Calculated properties

We ran r²SCAN on intermetallic LaMn₆Ga₂Sn₄ in P6/mmm, hexagonal and found that its NN Mn–Ga separation is 2.66 Å, its shortest Sn–Sn bond length is 2.84 Å, its NN Mn–Sn separation is 2.91 Å and its NN La–Sn separation is 3.10 Å.
When lanthanum rhodium antimonide (La₂Rh₆Sb) in C2/m, monoclinic is calculated with r²SCAN, the incompressibility is 144 GPa.
We ran r²SCAN on ScNi3Ga2 in P6/mmm and found that its orbital-resolved DOS at E_F for Sc 3d (eV⁻¹ per Sc atom) is 0.66, its orbital-resolved DOS at E_F for Ni 3d (eV⁻¹ per Ni atom) is 0.42, its orbital-resolved DOS at E_F for Ga 4s (eV⁻¹ per Ga atom) is 0.024 and its orbital-resolved DOS at E_F for Ga 4p (eV⁻¹ per Ga atom) is 0.27.
When intermetallic BaPd₅Al₂ in Immm, orthorhombic is calculated with r²SCAN, the NN Pd–Al separation is 2.40 Å and the NN Ba–Pd separation is 3.34 Å.
We ran r²SCAN on SrLaZn2 in P4/mmm and found that its C_abs/V of a small sphere in water (400–700 nm) is 29 μm²/μm³ and its C_abs/V of a small sphere in water (700–1350 nm) is 6.0 μm²/μm³.
We ran r²SCAN on intermetallic SrAu₂Ga in Pnma, orthorhombic and found that its intraband plasma frequency is 3.12 eV, its rms electron group velocity at E_F is 6.02 ×10⁵ m/s, its figure of merit ρ_0λ is 32.7 ×10⁻¹⁶ Ω m², its plasma frequency along the direction where it is lowest is 2.01 eV, its largest principal plasma frequency is 4.03 eV and its product of bulk resistivity and mean free path (ρ_0λ) along the optimal axis is 21.5 ×10⁻¹⁶ Ω m².
When Ba2PdAg in P4/mmm is calculated with r²SCAN, the NN Ba–Pd separation is 3.36 Å and the NN Ba–Ag separation is 3.52 Å.
When ZrAuZnGa in Pmmm is calculated with r²SCAN, the ε″ (interband, 0.5 eV) is 43, the ε″ (interband, 0.75 eV) is 32, the ε″ (interband, 1 eV) is 25, the ε″ (interband, 1.25 eV) is 19, the ε″ (interband, 1.5 eV) is 17 and the ε″ (interband, 2 eV) is 14.
When PrZn2Al2 in I4/mmm is calculated with r²SCAN, the ε″ (interband, 0.5 eV) is 36, the ε″ (interband, 0.75 eV) is 30, the ε″ (interband, 1 eV) is 27, the ε″ (interband, 1.25 eV) is 32, the ε″ (interband, 1.5 eV) is 28 and the ε″ (interband, 2 eV) is 23.
When ordered Ba₀.₅Ca₀.₅Mg₃ in Amm2, orthorhombic is calculated with r²SCAN, the C_abs/V of a small sphere in water (400–700 nm) is 27 μm²/μm³ and the C_abs/V of a small sphere in water (700–1350 nm) is 3.2 μm²/μm³.
We ran r²SCAN+rVV10 on ordered Rb₀.₅K₀.₅InTe₂ in I422, tetragonal and found that its K NQCC (absolute value) is 2.07 MHz, its K NQR frequency ν_NQR (highest line) is 1.04 MHz, its principal EFG component V_zz at the In site is -2.63 ×10²¹ V/m², its indium electric field gradient (EFG) asymmetry parameter is 0.14, its In NQCC (absolute value) is 49.1 MHz and its In NQR frequency ν_NQR (highest line) is 8.18 MHz.
When potassium scandium chromium oxide (K₂ScCrO₄) in P2/m, monoclinic is calculated with HSE, the computed VBM–CBM gap is 4.61 eV.
We ran r²SCAN+rVV10 on barium rhodium iodide (Ba₄RhI₄) in C2/m, monoclinic and found that its g(E_F) is 0.32 per eV per atom.
When lithium sulfate in Cmcm, orthorhombic is calculated with r²SCAN, the NN S–O separation is 1.47 Å and the NN Li–O separation is 1.96 Å.
We ran r²SCAN shifted to the HSE06 gap on AcUN3 in Pm-3m and found that its linear absorption coefficient (direct transitions, 589 nm) is 0.00 per μm and its ideal solar cell efficiency η (thickness L = 0.5 μm, direct absorption) is 13.8 %.
We ran r²SCAN+rVV10 shifted to the HSE06 gap on TlCu2BrCl2 in P21/m and found that its refractive index at 589 nm nearly normal to the ab plane is 2.13, its refractive index at 589 nm in a direction 5° from the a axis is 2.18 and its refractive index for 589 nm light polarised parallel to the b-axis is 2.18.
When Li₂HPO₃·H₂O in P2₁/c, monoclinic is calculated with r²SCAN+rVV10 shifted to the HSE06 gap, the direct optical absorption onset E_onset at 1 μm⁻¹ is 8.24 eV, the computed offset of the absorption onset above the band gap is 0.32 eV, the direct optical absorption onset E_onset at 10 μm⁻¹ is 8.62 eV, the linear absorption coefficient (direct transitions, 589 nm) is 0.00 per μm and the ideal solar cell efficiency η (thickness L = 0.5 μm, direct absorption) is 0.0 %.
When Ba2YAlTe5 in Cmc21 is calculated with r²SCAN+rVV10, the G-modulus is 17.2 GPa, the Young's modulus of elasticity is 44.0 GPa, the Poisson's ratio (μ) is 0.28, the ρ_calc is 5.35 g/cm^3, the B is 31.9 GPa and the universal anisotropic index is 1.0.
We ran r²SCAN+U on Mn₂NbO₃(PO₄) in Cm, monoclinic and found that its average partial charge on manganese by Bader partitioning is 1.60 e, its average partial charge on niobium by Bader partitioning is 2.80 e, its average partial charge on phosphorus by Bader partitioning is 3.88 e and its average partial charge on oxygen by Bader partitioning is -1.41 e.
We ran r²SCAN+U on Ca₃Cu₃(AsO₄)₄ in P2₁/c, monoclinic and found that its mean-field transition temperature T_MF is 39 K, its paramagnetic Curie temperature θ_p is -35 K and its spin-wave bandwidth is 15 meV.
When intermetallic Ba₂Au₆ZnGa in R-3m, rhombohedral is calculated with r²SCAN, the principal EFG component V_zz at the Ba site is -3.18 ×10²¹ V/m², the barium electric field gradient (EFG) asymmetry parameter is 0.00, the Ba NQCC (absolute value) is 18.1 MHz, the Ba NQR frequency ν_NQR (highest line) is 9.07 MHz, the principal EFG component V_zz at the Zn site is -6.15 ×10²¹ V/m² and the zinc electric field gradient (EFG) asymmetry parameter is 0.00.
When intermetallic Zr₁₀CuSn₇ in P-31m, trigonal is calculated with r²SCAN, the 5p orbital population per Sn atom (occupied states) is 3.0 and the centre of gravity of the occupied Sn 5p states with respect to the Fermi energy is -2.57 eV.
When CaCdAsH in R-3m is calculated with HSE, the computed minimum vertical gap between the valence and conduction bands is 1.93 eV and the bandgap calculated with spin–orbit coupling (SOC) is 1.56 eV.
When intermetallic BaCaMg in I4mm, tetragonal is calculated with r²SCAN, the net magnetic moment μ is 0.04 μB per atom.